{"formula": "tetragonal magnesium silicon arsenide (101) deposited on tetragonal zinc tin phosphide (101), fit 2", "xc": "r2SCAN+rVV10", "work of separation [J m-2]": 2.05, "distance between the closest film and substrate atoms [Å]": 2.25, "interface dipole [eV]": -0.48}
{"formula": "scheelite zirconium germanate (001) deposited on corundum-type chromia(10-11)", "xc": "r2SCAN+rVV10", "work of separation [J m-2]": 1.81, "shortest nearest-neighbor distance across the interface [Å]": 1.92, "interface dipole [eV]": -0.01}